crystal	space group	case	functional	remark	surface formation energy [J m⁻²]
tetragonal In₃CuPd₂Ti₃Li₂	I-4m2	(211) slab	r2SCAN	may be polar	1.62
hexagonal MoLiN₂	P6₃/mmc	(10-14) slab	r2SCAN	-	1.05
monoclinic Cs₂TiSnW₂O₁₆As₂	Pm	(001) slab	r2SCAN	-	0.28
monoclinic W₂NdPrN₆	P2₁/m	(111) slab	r2SCAN	-	0.86
triclinic Cu₄B₄TeSe₇	P1	(10-1) slab	r2SCAN	perhaps lowered by a distortion	0.38
Ag2PdPtS4	C2/m	(201) surface	r2SCAN	-	0.50
monoclinic Se₂O₅	P2₁/c	(101) slab	r2SCAN+rVV10	-	0.18
cubic AgSe	Pa-3	(210) slab	r2SCAN	-	0.37
WC-type HfS	-	(10-11) slab	r2SCAN	-	1.76
tetragonal SnGa₂ZnN₄	P-42m	(102) slab	r2SCAN	-	2.38
tetragonal BePt₅Rh₂TiSi	I4mm	(112) slab	r2SCAN	-	2.18
LiHg2	P6222	(10-13) surface	r2SCAN	-	0.46
orthorhombic SnTi₃O₈	Immm	(011) slab	r2SCAN+rVV10	-	1.27
rhombohedral VNaO₃	R-3	(10-14) slab	r2SCAN+rVV10	-	0.58
orthorhombic InGe₂P	Pmn2₁	(100) slab	r2SCAN+rVV10	-	1.02
RhPdAl2	Fm-3m	(110) surface	r2SCAN	-	1.44